DFT results

GGA-PBE predicts that In3Ga3Te5Se [Pm] (remark: doubtful) has an energy of mixing from InGaTe2 and InGaSe2 in the P2/m structure of 9.788 meV/atom.